DFT results

Calculations on gaseous YO (name: yttrium monoxide) with ωB97X-D3(BJ) yield an Y Hirshfeld charge of 0.61 e, an O Hirshfeld charge of -0.61 e, a Hirshfeld N<sub>α</sub> − N<sub>β</sub> for the Y atom of 1.00 and a Hirshfeld N<sub>α</sub> − N<sub>β</sub> for the O atom of 0.00.
Calculations on gaseous YCl3(OMe2) (name: trichloro(dimethyl ether)yttrium) with ωB97X-D3(BJ) yield an Y Hirshfeld charge of 0.65 e, a Hirshfeld charge per Cl atom of -0.32 e and a Hirshfeld charge on the dimethyl ether ligand of 0.31 e.